DFT results

amorphous InGaZnO4, Zn atom (bonded to 5 O; 2.23 Å from the defect) at interstitial H (charge +1; as a hydroxyl; nearest metals Zn at 2.2 Å, Ga at 2.4 Å, In at 2.7 Å, Ga at 2.8 Å and In at 2.9 Å) by r²SCAN (remark: such values missed their lab check; a learned potential made the glass) → ⁶⁷Zn C_Q -18.1 MHz, asymmetry ηQ of the quadrupole coupling tensor 0.64
reaction of [Zr(OH)2(H2O)6]²⁺ with C2H2O4 in water to give [Zr(C2O4)(H2O)6]²⁺ and 2 H2O, ligand, in any protonation state: oxalate by ωB97M-V/SMD//B3LYP-D4 with no outer waters (remark: not checked against measurements, and ωB97M-V/SMD's mean absolute error on binding constants is 8.1 log units) → log10(Keq) at T = 25 °C 10.6, ΔG°_rxn(25 °C) -60.7 kJ mol⁻¹
bixbyite In2O3, vacant oxygen site (Va_O), spin magnetic moments of 0 and 1 μB in charge states +2 and +1, respectively by DD-r²SCAN (remark: the host also self-traps holes; such barriers missed their lab check, and real ones can be far lower) → classical thermal barrier for hole capture from the 1D configuration-coordinate model, starting charge state +1 1.55 eV
H-elimination step cyclo[CH2CHCHCHCH2CHCHCH]* → cyclo[CCHCH2CHCHCHCH2CH]* + H* on an Rh(111) slab by RPBE//rev-vdW-DF2 → activation energy (Ea) relative to the adsorbed reactant state 0.61 eV
gaseous SnF4(NH3), name: amminetetrafluorotin by binary-encounter-Bethe (BEB) theory on Hartree-Fock orbitals with an ωB97M-V threshold (remark: not checked against measurements) → total ionization cross section at an incident electron energy of 200 eV 8.17 Å², total ionization cross section at an incident electron energy of 500 eV 5.35 Å², total ionization cross section at an incident electron energy of 1000 eV 3.39 Å²
CH2NH on the Si-terminated (111) surface of C54-phase TiSi2 by rev-vdW-DF2 → nearest-neighbour C_ads–Si_surf distance 2.08 Å, nearest-neighbour C_ads–Ti_surf distance 2.50 Å, nearest-neighbour N_ads–Si_surf distance 1.79 Å, nearest-neighbour N_ads–Ti_surf distance 2.19 Å, r(C–H) within the adsorbate 1.10 Å, r(C–N) within the adsorbate 1.47 Å
bare Ru(0001) surface, reaction RuCp2 → C10H9Ru* + H* (by C-H scission; RuCp2 = bis(cyclopentadienyl)ruthenium) at a full inhibitor layer of bis(dimethylamino)dimethylsilane (bound by SiMe2(NMe2)2 → SiC6H17N2* + ½ H2; 1.9 per nm²), surface cell area 1.57 nm² by r²SCAN+rVV10 (remark: not checked against measurements; the inhibitors move aside, over an unknown barrier) → ΔE, separated reactants → adsorbed products -0.12 eV
SiCl4 adsorbed on aminated monoclinic HfO2(001), with 3.8 bridging NH2 and 3.8 bridging OH per nm², molecular adsorption, coverage 0.95 nm⁻² by RPA@PBEsol//r²SCAN+rVV10 (remark: not checked against measurements; the surface is metastable, as it has a lower form) → adsorption energy (negative if bound) -1.05 eV
monoclinic ZrO2, tellurium on the oxygen site (Te_O), oxygen site having 4 zirconium neighbours, mean distance 2.21 Å, excess of spin-up over spin-down worth 1 μB at charge +3 and 0 μB at charge +2, charge +2 relaxed to a metastable form by r²SCAN (remark: it has rearranged away from the named sites; one charge is never the lowest (negative U); the host also self-traps holes; such values missed their lab check) → free-to-bound emission linewidth at 0 K (hole capture in charge state +2) 0.47 eV
cubic TiN (titanium nitride) [Fm-3m, no. 225], nickel on the nitrogen site (Ni_N), chemical-potential range limited by precipitation of the pure elements or by vacancies forming spontaneously, without other compounds as competing phases by r²SCAN (remark: not checked against measurements) → heat of solution of bulk nickel at the Ti-rich limit 2.60 eV, heat of solution of bulk nickel at the N-rich limit 4.82 eV
amorphous Al2O3 with 7.2 OH per nm², full inhibitor layer of pivalic acid (bound by tBuCOOH + OH* → C5H9O2* + H2O), 1.11 nm² cell, 3.6 molecules per nm² by optB88-vdW//r²SCAN+rVV10 (remark: r2SCAN+rVV10 missed its lab check on layers' densities and losses; one patch of a glass that a learned potential made; the slab has a lower form) → mean energy of reaction per molecule -0.68 eV, ΔE for re-adding the most weakly bound molecule to the layer -0.32 eV
bismuth-doped 3C-SiC (F-43m) with [Bi_C] = 7.6×10²⁰ cm⁻³ (1.56% of that sublattice), periodic dopants in charge state q = 0, undoped lattice parameters from r2SCAN, w/o SOC by LAK on r²SCAN geometries (remark: not checked against measurements) → ΔEC on doping, lowest sublevel of the split edge -0.486 eV, spectral weight of the lowest CBM-derived level 31 %, ΔE of the second-lowest split CBM level (doped minus undoped) 0.047 eV, spectral weight of the second-lowest sublevel of the split CBM 65 %